At the HSE06 ΔSCF on r2SCAN+rVV10 geometries level, a surface Hf atom (bonded to 6 O, and to S of the adsorbate; 3.3 Å below the adsorbate-free surface's top heavy atom) beside intact adsorbed PhSH on amorphous HfO2 with 6.7 OH per nm² (coverage 0.84 per nm²) (remark: its lab check passed, but had no case like this; one small patch, and a learned potential made the glass; less sure for a transition metal in a compound) shows a Hf 4f7/2 binding energy shift relative to the substrate peak of 0.26 eV.